Simulation summary

Sc₃Co₂Pd(110) surface [No. 123], film thickness 4.4 Å; DFT-LDA; magnetic moment 0.00 Bohr magnetons per atom
cadmium germanium phosphide chalcopyrite, substitutional As on the P site (As_{P}), 1 out of 16; hybrid DFT (HSE06) (remark: doubtful: it includes the strain energy of another functional's geometry); substitution energy 0.02 eV
Ti₂Cr₂C₃N(11-20) surface [No. 166], film thickness 7.3 Å; DFT (PBEsol); WF 4.34 eV
K2SiP2 [Ibam], Cs substituting for K, 1 in 12; M08-HX; theoretical largest gap near E_F 3.737 eV; theoretical electronic gap between occupied and empty levels 3.737 eV
CaMo₂O₄ [No. 63], neutral vacancy on the Ca sublattice (V_{Ca}), supercell of 42 atoms; AM05; DOS within ~0.4 eV of E_F 0.292 states/eV per atom
MoZn₃ [No. 221]; DFT (r2SCAN); DOS within ~0.4 eV of E_F 0.231 states/eV per atom
Cu2ZnGeTe4 [I-4], Nb substituting for Ge, 1 in 4; rMS-RPBEl; theoretical electronic gap between occupied and empty levels 0.000 eV
CaNi₄Au₈ [No. 12], substitutional Cu on the Au site (Cu_{Au}) (14-fold site), 1 out of 16; DFT (r2SCAN); DOS within ~0.4 eV of E_F 0.719 states/eV per atom
Zr₂PdSi₂ [No. 127], neutral Si self-interstitial (Siᵢ), supercell of 40 atoms; DFT (r2SCAN); displacement d_max of the most displaced host atom 0.297 angstrom
TiMo₂TaS₈ [No. 187], neutral S antisite on the Mo site (S_{Mo}), supercell of 36 atoms; r2SCAN+rVV10 (remark: doubtful); DOS within ~0.4 eV of E_F 0.355 states/eV per atom
In₅AlP₅Sb [No. 156]; DFT (r2SCAN); lattice parameter a 4.193 angstrom; c-axis lattice parameter 20.72 angstrom
MgHfPt2Bi2 [Fdd2]; hybrid DFT (HSE06); theoretical electronic gap between occupied and empty levels 0.059 eV
Ta3Pd2 [I4/mmm]; EAM (force field); volume 17.3 Å³ per atom
Sr2Ag2Ge [C2/c], (010) surface, 11.9 Å film; rev-vdW-DF2 (remark: doubtful: it includes the strain energy of another functional's geometry); surface energy 0.83 J/m²
ordered Sn₀.₅Si₀.₅O₂ [No. 65], neutral F at an interstitial site (Fᵢ), 24-atom supercell, referenced to the pure elements; DFT (r2SCAN); formation energy 1.17 eV
MgRhSb(110) surface [No. 216], film thickness 10.9 Å; DFT (PBEsol); DOS within ~0.2 eV of E_F 0.687 states/eV per atom